Simulation summary

Compound & System & Method & Remark & ML thickness (top atom of uncoated substrate to top atom of film, leaving out H) [Å] \\
\hline
bare rutile GeO$_{2}$(110) & ordered monolayer of the phosphonic acid C6H7O3P (R-PO(OH)2 → RPO3H* + H*, R = phenyl, H* on a surface anion), 3.74 molecules/nm², 2 per cell & rev-vdW-DF2 & this kind of calculation missed its lab check; sensitive to the slab's thickness; a proton has passed between the heads, so the equation gives their average form & 5.5 \\
bare m-HfO$_{2}$(001) surface & ordered monolayer of the thiol C6HF5S (R-SH → RS* + H*, R = pentafluorophenyl, H* on a surface anion), 2.53 molecules/nm², 2 per cell & rev-vdW-DF2 & this kind of calculation missed its lab check; includes a rearrangement of the surface & 4.8 \\
uncoated W$_{2}$N(001) in the tetragonal β-Mo$_{2}$N structure type & ordered monolayer of the carboxylic acid C7H6O2 (R-COOH → RCOO* + ½ H2, R = phenyl), 3.64 molecules/nm², 2 per cell & rev-vdW-DF2 & this kind of calculation missed its lab check; a carboxylate has bent over, and binds through its carbon too; a ring has leant over, and binds through its carbons & 5.1 \\
uncovered (0001) surface of the hexagonal phase of La$_{2}$O$_{3}$ & ordered monolayer of the phosphonic acid C10H6F17O3P (R-PO(OH)2 → RPO3H* + H*, R = 1H,1H,2H,2H-perfluorodecyl, H* on a surface anion), 2.49 molecules/nm², 1 per cell & rev-vdW-DF2 & this kind of calculation missed its lab check; protons moved, so the layer isn't quite the equation's product; includes a rearrangement of the surface & 12.1 \\
bare θ-TaN(0001), ending in Ta & ordered monolayer of the phosphonic acid C4H11O3P (R-PO(OH)2 → RPO3H* + ½ H2, R = butyl), 3.84 molecules per nm², 2 per cell & rev-vdW-DF2 & this kind of calculation missed its lab check; a head's P has sunk onto the metal, so it's no plain phosphonate; a proton has passed between the heads, so the equation gives their average form & 6.1 \\
bare Re(0001) substrate & ordered monolayer of the amine C6H7N (R-NH2 → RNH2*, R = phenyl), 5.08 molecules/nm², 2 per cell & rev-vdW-DF2 & this kind of calculation missed its lab check; not every molecule is bonded to the surface & 6.3 \\
Si(110) with every atop Si site capped by one H atom & ordered monolayer of the alkene C14H28 (Si-H* + R-CH=CH2 → Si-CH2CH2R*, R = dodecyl), 3.19 molecules/nm², 2 per cell & rev-vdW-DF2 & this kind of calculation missed its lab check & 11.7 \\
bare rutile SnO$_{2}$(110) & ordered monolayer of the alcohol C10H5F17O (R-OH → RO* + H*, R = 1H,1H,2H,2H-perfluorodecyl, H* on a surface anion), 1.86 molecules/nm², 2 per cell & rev-vdW-DF2 & this kind of calculation missed its lab check; sensitive to the slab's thickness & 8.0 \\
bare Cu(100) substrate & ordered monolayer of the phosphonic acid C12H24F3O3P (R-PO(OH)2 → RPO3H* + ½ H2, R = 12,12,12-trifluorododecyl), 3.16 molecules/nm², 1 per cell & rev-vdW-DF2 & this kind of calculation missed its lab check & 13.0 \\
bare AlN(10$\bar{1}$0) surface & ordered monolayer of the carboxylic acid C7H6O2 (R-COOH → RCOO* + H*, R = phenyl, H* on a surface anion), 4.32 molecules/nm², 2 per cell & rev-vdW-DF2 & this kind of calculation missed its lab check & 6.4 \\